Calculated properties

compound; space group; theory; bulk modulus [GPa]
Sr2MnAs2; Ibam; r2SCAN+rVV10; 50